[GGA-PBEsol] In7P5As2 [C2], C2 order with 43% unlike pairs: average volume per atom = 26.2 Å³/atom
[GGA-PBE] AlCuCs₂I₆ [#123]: volumetric mass density = 4.738 g cm⁻³, average nearest-neighbor distance = 3.056 Å, unit-cell edge length a = 5.732 Å, length of lattice vector c = 11.92 Å, first-shell ⟨d⟩ at the I site = 2.840 Å
[r2SCAN meta-GGA] ZrAl₂BaO₆ [#123]: average electron effective mass = 0.65 mₑ
[HSE06@PBE] MgS [#156], +1% biaxial strain in the (0001) plane: calculated minimum direct band gap = 4.220 eV
[GGA-PBE] InScO3 [R-3c]: E_form = -2.42 eV per atom
[GGA-PBEsol] half-Heusler TaFeSb [F-43m]: C44 = 82.06 GPa, Poisson's ratio (Voigt–Reuss–Hill average) = 0.287, aggregate compressional wave velocity VP = 5.283 km s⁻¹, polycrystalline transverse sound velocity = 2.889 km s⁻¹, θD from elastic constants = 372.1 K
[HSE06 hybrid DFT] SnGeSSe₃, isolated sheet: calculated minimum direct band gap = 1.107 eV
[GGA-PBEsol] InGa2AlO6 [Cm], -1.6% biaxial strain in the (001) plane: strain energy Es = 5.780 meV atom⁻¹, average in-plane stress (σxx + σyy)/2 (tensile > 0) = -4.828 GPa